DFT results

free-standing (010) slab of polar orthorhombic (Pca21) Hf0.5Zr0.5O2 with 6 cation layers, polar axis c, Hf and Zr in alternate planes, 2×1 cell, bare, doped with 1 Ti for Hf per 53 Å² cell, dopants in the middle layers / r2SCAN+rVV10 (remark: not checked against measurements) / average bond-vector distortion on doping, cation layer 1 from the surface, two-face average 0.10 Å / average bond-vector distortion on doping, cation layer 2 from the surface, two-face average 0.18 Å / average bond-vector distortion on doping, cation layer 3 from the surface, two-face average 0.34 Å
M-phase (P21/c) ZrO2 (-111) film with 6 layers of metal ions and vacuum on both sides, clean surfaces, 2 Ga substituting for Zr and 1 O vacancy per 44 Å² cell, dopants in the surface cation layer / r2SCAN+rVV10 (remark: not checked against measurements) / dopant-induced mean bond-vector change of cation layer 1 (layers counted from the face near the dopants) 0.64 Å / dopant-induced mean bond-vector change of cation layer 2 (layers counted from the face near the dopants) 0.26 Å / dopant-induced mean bond-vector change of cation layer 3 (layers counted from the face near the dopants) 0.14 Å / dopant-induced mean bond-vector change of cation layer 4 (layers counted from the face near the dopants) 0.08 Å / dopant-induced mean bond-vector change of cation layer 5 (layers counted from the face near the dopants) 0.05 Å / dopant-induced mean bond-vector change of cation layer 6 (layers counted from the face near the dopants) 0.04 Å
M-phase (P21/c) ZrO2 (-111) film with 6 layers of metal ions and vacuum on both sides, each face with 2 H2O taken up, 2 La-for-Zr substitution plus 1 O vacancy per 44 Å² cell, dopants in the slab center / r2SCAN+rVV10 (remark: not checked against measurements) / average bond-vector distortion on doping, cation layer 1 from the surface, two-face average 0.07 Å / average bond-vector distortion on doping, cation layer 2 from the surface, two-face average 0.11 Å / average bond-vector distortion on doping, cation layer 3 from the surface, two-face average 0.44 Å
free-standing (001) slab of polar orthorhombic (Pca21) HfO2 with 6 cation layers, polarization along the c axis, 1×2 cell, 2 added OH⁻ ions on the positive face and 2 added H⁺ ions on the negative face, 1 Al_Hf with 1 F_O in the 52 Å² cell, dopants in the outer cation layer of the negative polar surface / r2SCAN+rVV10 (remark: not checked against measurements) / average change in bond vectors upon doping, cation layer 1 counted from the polarization-positive face 0.00 Å / average change in bond vectors upon doping, cation layer 2 counted from the polarization-positive face 0.01 Å / average change in bond vectors upon doping, cation layer 3 counted from the polarization-positive face 0.02 Å / average change in bond vectors upon doping, cation layer 4 counted from the polarization-positive face 0.05 Å / average change in bond vectors upon doping, cation layer 5 counted from the polarization-positive face 0.17 Å / average change in bond vectors upon doping, cation layer 6 counted from the polarization-positive face 0.36 Å
M-phase (P21/c) Hf0.5Zr0.5O2 (001) film with 6 layers of metal ions and vacuum on both sides, Hf and Zr in alternate planes, 2×1 cell, bare, doped with 1 Si for Hf per 53 Å² cell, dopants in the middle layers / r2SCAN+rVV10 (remark: not checked against measurements) / layer-resolved mean bond-vector change on doping, cation layer 1 from the higher-E_vac face of the pristine film 0.23 Å / layer-resolved mean bond-vector change on doping, cation layer 2 from the higher-E_vac face of the pristine film 0.40 Å / layer-resolved mean bond-vector change on doping, cation layer 3 from the higher-E_vac face of the pristine film 0.46 Å / layer-resolved mean bond-vector change on doping, cation layer 4 from the higher-E_vac face of the pristine film 0.19 Å / layer-resolved mean bond-vector change on doping, cation layer 5 from the higher-E_vac face of the pristine film 0.10 Å / layer-resolved mean bond-vector change on doping, cation layer 6 from the higher-E_vac face of the pristine film 0.07 Å
M-phase (P21/c) Hf0.5Zr0.5O2 (001) film with 6 layers of metal ions and vacuum on both sides, Hf/Zr alternating planes, 2×1 cell, bare surfaces, 2 Lu_Hf and 1 V_O per 53 Å² cell, dopants in the central layers / r2SCAN+rVV10 (remark: not checked against measurements) / layer-resolved mean bond-vector change on doping, cation layer 1 from the higher-E_vac face of the pristine film 0.26 Å / layer-resolved mean bond-vector change on doping, cation layer 2 from the higher-E_vac face of the pristine film 0.33 Å / layer-resolved mean bond-vector change on doping, cation layer 3 from the higher-E_vac face of the pristine film 0.43 Å / layer-resolved mean bond-vector change on doping, cation layer 4 from the higher-E_vac face of the pristine film 0.27 Å / layer-resolved mean bond-vector change on doping, cation layer 5 from the higher-E_vac face of the pristine film 0.11 Å / layer-resolved mean bond-vector change on doping, cation layer 6 from the higher-E_vac face of the pristine film 0.06 Å
free-standing (001) slab of polar orthorhombic (Pca21) ZrO2 with 6 cation layers, polar axis [001], (1×2) surface cell of 53 Å² with 2 × (OH⁻ adsorbed on the P+ surface, H⁺ on the P− surface) and 1 Mg_Zr + 1 V_O, dopants at the slab center / r2SCAN+rVV10 (remark: not checked against measurements; the doped film is only metastable) / average change in bond vectors upon doping, cation layer 1 counted from the polarization-positive face 0.02 Å / average change in bond vectors upon doping, cation layer 2 counted from the polarization-positive face 0.04 Å / average change in bond vectors upon doping, cation layer 3 counted from the polarization-positive face 0.16 Å / average change in bond vectors upon doping, cation layer 4 counted from the polarization-positive face 0.33 Å / average change in bond vectors upon doping, cation layer 5 counted from the polarization-positive face 0.55 Å / average change in bond vectors upon doping, cation layer 6 counted from the polarization-positive face 0.50 Å
free-standing (0001) La2O3 slab (hexagonal, P-3m1) comprising 6 cation layers, indexed on a 3.9 × 3.9 × 6.1 Å cell, 2×2 cell, bare, doped with 1 Hf for La and 1 N for O per 53 Å² cell, dopants in the outermost cation layer / r2SCAN+rVV10 (remark: not checked against measurements; includes a lasting rearrangement of the host) / dopant-induced mean bond-vector change of cation layer 1 (layers counted from the face near the dopants) 1.61 Å / dopant-induced mean bond-vector change of cation layer 2 (layers counted from the face near the dopants) 0.62 Å / dopant-induced mean bond-vector change of cation layer 3 (layers counted from the face near the dopants) 0.26 Å / dopant-induced mean bond-vector change of cation layer 4 (layers counted from the face near the dopants) 0.05 Å / dopant-induced mean bond-vector change of cation layer 5 (layers counted from the face near the dopants) 0.02 Å / dopant-induced mean bond-vector change of cation layer 6 (layers counted from the face near the dopants) 0.02 Å
a free-standing (001) film of 6 cation layers cut from polar orthorhombic (Pca21) Hf0.5Zr0.5O2, polar axis c, Hf and Zr in alternate planes, 1×2 cell, with 2 × (OH⁻ added on the positive face and H⁺ added on the negative face), doped with 1 Ca for Hf and 1 O vacancy per 53 Å² cell, dopants in the outermost cation layer at the polarization's positive face / r2SCAN+rVV10 (remark: not checked against measurements; includes a lasting rearrangement of the host) / average change in bond vectors upon doping, cation layer 1 counted from the polarization-positive face 0.55 Å / average change in bond vectors upon doping, cation layer 2 counted from the polarization-positive face 0.18 Å / average change in bond vectors upon doping, cation layer 3 counted from the polarization-positive face 0.06 Å / average change in bond vectors upon doping, cation layer 4 counted from the polarization-positive face 0.02 Å / average change in bond vectors upon doping, cation layer 5 counted from the polarization-positive face 0.01 Å / average change in bond vectors upon doping, cation layer 6 counted from the polarization-positive face 0.00 Å
M-phase (P21/c) Hf0.5Zr0.5O2 (-111) film with 6 layers of metal ions and vacuum on both sides, Hf and Zr in alternate planes, bare, 2 In on Hf sites and 1 O vacancy per 44 Å² cell, dopants in the outermost cation layer / r2SCAN+rVV10 (remark: not checked against measurements) / dopant-induced mean bond-vector change of cation layer 1 (layers counted from the face near the dopants) 0.40 Å / dopant-induced mean bond-vector change of cation layer 2 (layers counted from the face near the dopants) 0.08 Å / dopant-induced mean bond-vector change of cation layer 3 (layers counted from the face near the dopants) 0.02 Å / dopant-induced mean bond-vector change of cation layer 4 (layers counted from the face near the dopants) 0.01 Å / dopant-induced mean bond-vector change of cation layer 5 (layers counted from the face near the dopants) 0.00 Å / dopant-induced mean bond-vector change of cation layer 6 (layers counted from the face near the dopants) 0.00 Å
freestanding (101)-oriented tetragonal HfO2 (P42/nmc) thin film with a thickness of 6 cation layers, indexed on a 3.6 × 3.6 × 5.2 Å cell, with 2 H2O taken up on each face, doped with 1 Si for Hf per 45 Å² cell, dopants in the middle layers / r2SCAN+rVV10 (remark: not checked against measurements; sensitive to the arrangement of H) / layer-resolved mean bond-vector change on doping, cation layer 1 from the higher-E_vac face of the pristine film 0.12 Å / layer-resolved mean bond-vector change on doping, cation layer 2 from the higher-E_vac face of the pristine film 0.23 Å / layer-resolved mean bond-vector change on doping, cation layer 3 from the higher-E_vac face of the pristine film 0.29 Å / layer-resolved mean bond-vector change on doping, cation layer 4 from the higher-E_vac face of the pristine film 0.19 Å / layer-resolved mean bond-vector change on doping, cation layer 5 from the higher-E_vac face of the pristine film 0.09 Å / layer-resolved mean bond-vector change on doping, cation layer 6 from the higher-E_vac face of the pristine film 0.05 Å
free-standing (001) slab of polar orthorhombic (Pca21) HfO2 with 6 cation layers, polar axis c, 1×2 cell, 2 OH⁻ on the positive face and 2 H⁺ on the negative face, doped with 1 Y for Hf plus 1 interstitial H per 52 Å² cell, dopants in the outermost cation layer at the positive face / r2SCAN+rVV10 (remark: not checked against measurements) / average change in bond vectors upon doping, cation layer 1 counted from the polarization-positive face 0.23 Å / average change in bond vectors upon doping, cation layer 2 counted from the polarization-positive face 0.11 Å / average change in bond vectors upon doping, cation layer 3 counted from the polarization-positive face 0.04 Å / average change in bond vectors upon doping, cation layer 4 counted from the polarization-positive face 0.01 Å / average change in bond vectors upon doping, cation layer 5 counted from the polarization-positive face 0.01 Å / average change in bond vectors upon doping, cation layer 6 counted from the polarization-positive face 0.00 Å
freestanding GaN thin film with (10-10) orientation and 6 cation layers derived from the wurtzite structure (P63mc), bare 2×1 supercell of 33 Å² with 1 In substituting for Ga, dopants at mid-film / r2SCAN+rVV10 (remark: not checked against measurements) / average bond-vector distortion on doping, cation layer 1 from the surface, two-face average 0.02 Å / average bond-vector distortion on doping, cation layer 2 from the surface, two-face average 0.03 Å / average bond-vector distortion on doping, cation layer 3 from the surface, two-face average 0.07 Å
a free-standing (110) film of 6 cation layers cut from rutile (P42/mnm) TiO2, 2×1 cell, bare, doped with 2 Al for Ti and 1 O vacancy per 38 Å² cell, dopants in the outermost cation layer / r2SCAN+rVV10 (remark: not checked against measurements) / dopant-induced mean bond-vector change of cation layer 1 (layers counted from the face near the dopants) 0.54 Å / dopant-induced mean bond-vector change of cation layer 2 (layers counted from the face near the dopants) 0.07 Å / dopant-induced mean bond-vector change of cation layer 3 (layers counted from the face near the dopants) 0.03 Å / dopant-induced mean bond-vector change of cation layer 4 (layers counted from the face near the dopants) 0.02 Å / dopant-induced mean bond-vector change of cation layer 5 (layers counted from the face near the dopants) 0.01 Å / dopant-induced mean bond-vector change of cation layer 6 (layers counted from the face near the dopants) 0.00 Å
freestanding GaN thin film with (10-10) orientation and 6 cation layers derived from the wurtzite structure (P63mc), 2×1, bare, 1 Al for Ga per cell (33 Å²), dopants in the topmost cation layer / r2SCAN+rVV10 (remark: not checked against measurements) / dopant-induced mean bond-vector change of cation layer 1 (layers counted from the face near the dopants) 0.05 Å / dopant-induced mean bond-vector change of cation layer 2 (layers counted from the face near the dopants) 0.02 Å / dopant-induced mean bond-vector change of cation layer 3 (layers counted from the face near the dopants) 0.00 Å / dopant-induced mean bond-vector change of cation layer 4 (layers counted from the face near the dopants) 0.00 Å / dopant-induced mean bond-vector change of cation layer 5 (layers counted from the face near the dopants) 0.00 Å / dopant-induced mean bond-vector change of cation layer 6 (layers counted from the face near the dopants) 0.00 Å
freestanding (101)-oriented tetragonal HfO2 (P42/nmc) thin film with a thickness of 6 cation layers, indexed to lattice parameters 3.6, 3.6 and 5.2 Å, clean slab, each 45 Å² surface cell containing 1 O vacancy and 2 Nd on outermost-layer Hf sites / r2SCAN+rVV10 (remark: not checked against measurements; the doped film is only metastable) / dopant-induced mean bond-vector change of cation layer 1 (layers counted from the face near the dopants) 0.44 Å / dopant-induced mean bond-vector change of cation layer 2 (layers counted from the face near the dopants) 0.43 Å / dopant-induced mean bond-vector change of cation layer 3 (layers counted from the face near the dopants) 0.11 Å / dopant-induced mean bond-vector change of cation layer 4 (layers counted from the face near the dopants) 0.04 Å / dopant-induced mean bond-vector change of cation layer 5 (layers counted from the face near the dopants) 0.01 Å / dopant-induced mean bond-vector change of cation layer 6 (layers counted from the face near the dopants) 0.01 Å